DFT results

According to r²SCAN, Mg2Co in Fddd, No. 70 has an average QTAIM atomic volume of Mg of 7.9 Å³ and an average QTAIM atomic volume of Co of 35.5 Å³.
According to r2SCAN+rVV10, MnInSn2Se5 in Cmc21, No. 36 has an average QTAIM atomic volume of Mn of 12.7 Å³, an average QTAIM atomic volume of In of 19.2 Å³, an average QTAIM atomic volume of Sn of 25.9 Å³ and an average QTAIM atomic volume of Se of 30.8 Å³.